{"formula": "rhombohedral ZnNdPO", "sg": "R-3m, #166", "xc": "HSE06", "remark": "4f levels left out", "calculated band gap E_g [eV]": 2.03}
{"formula": "tetragonal AgTe3", "sg": "I4/mmm, #139", "xc": "r2SCAN", "ρ [g/cm3]": 7.06, "E_compound − E_competing phases [meV atom⁻¹]": 54, "E_coh [eV/atom]": 2.40, "D(E_F) [per eV per atom]": 0.40}
{"formula": "orthorhombic CrCoMgO4", "sg": "Imma, #74", "xc": "r2SCAN+U", "bulk modulus B [GPa]": 186}
{"formula": "CsBaBi", "sg": "Pnma", "xc": "DD-r2SCANH with spin-orbit coupling", "calculated band gap E_g [eV]": 1.43}
{"formula": "Mg3VS4", "sg": "P-6m2", "xc": "r2SCAN+rVV10", "highest magnetic moment on any atom [μB]": 2.29, "magnetisation μ_0M [T]": 0.00, "energy by which FM order is favored over the best competing order [meV per magnetic atom]": -235}
{"formula": "monoclinic Bi3LuO6", "sg": "P21/c, #14", "xc": "HSE06", "calculated direct gap E_g^dir [eV]": 3.47}
{"formula": "triclinic ZrYBaK3Sb4", "sg": "P1, #1", "xc": "an independent-particle absorption spectrum (r2SCAN, shifted to HSE06's gap)", "photon energy at which the absorption coefficient reaches 1 μm⁻¹ [eV]": 1.35, "IPA birefringence Δn(0) in the static limit": 0.393, "variation of the optical absorption onset with polarisation [eV]": 0.50, "long-wavelength refractive index (IPA)": 2.70, "ε_∞ (IPA)": 7.27, "photovoltaic efficiency limit for an absorber thickness of 100 nm [%]": 21.9}
{"formula": "trigonal ordered Sc0.125Al0.875N", "sg": "P3m1, #156", "xc": "r2SCAN", "maximum thickness-mode coupling k_t² for longitudinal bulk acoustic waves [%]": 9.6, "maximum longitudinal piezoelectric strain coefficient [pC/N]": 7.6, "highest longitudinal piezoelectric stress constant [C/m2]": 1.75, "maximum effective transverse piezoelectric coefficient e31,f [C/m2]": 1.26, "maximum piezoelectric voltage constant g_33 [mV m/N]": 72.1, "(e31,f²/ε)_max [GPa]": 16.2}